Simulation summary

| compound | space group | case | method | result |
|---|---|---|---|---|
| rhombohedral Nb4TaCu15S20 | R3m | Zr at the Nb position | the study of a defect (r²SCAN, along one configuration coordinate) | room-temperature linewidth of the acceptor emission band 0.08 eV |
| orthorhombic MgLa2Te3Se | Pnma | Ca at the La position | the study of a defect (r²SCAN, along one configuration coordinate) | room-temperature linewidth of the acceptor emission band 0.40 eV; Huang-Rhys factor of the defect 31.8 |
| orthorhombic AgLuSe2 | Pnma | As at the Se position | the study of a defect (r²SCAN, along one configuration coordinate) | room-temperature linewidth of the acceptor emission band 0.31 eV; Huang-Rhys factor of the defect 18.3 |
| monoclinic Sc2YK3Se2S4 | C2/m | P at the S position | the study of a defect (r²SCAN, along one configuration coordinate) | room-temperature linewidth of the acceptor emission band 0.43 eV; Huang-Rhys factor of the defect 20.4 |
| SrCuZnGaSe2S2 | P31 | P on S's site | the study of a defect (r²SCAN, along one configuration coordinate) | room-temperature linewidth of the acceptor emission band 0.26 eV; Huang-Rhys factor of the defect 8.2 |
| monoclinic Be2CdMgS4 | Pc | P at the S position | the study of a defect (r²SCAN, along one configuration coordinate) | room-temperature linewidth of the acceptor emission band 0.43 eV; Huang-Rhys factor of the defect 11.1 |
| KCuZnTiSe3S | Ama2 | P on S's site | the study of a defect (r²SCAN, along one configuration coordinate) | room-temperature linewidth of the acceptor emission band 0.31 eV; Huang-Rhys factor of the defect 11.8 |
| CdZnBe2Te4 | I-4 | Sb on Te's site | the study of a defect (r²SCAN+rVV10, along one configuration coordinate) | room-temperature linewidth of the acceptor emission band 0.28 eV; Huang-Rhys factor of the defect 9.1 |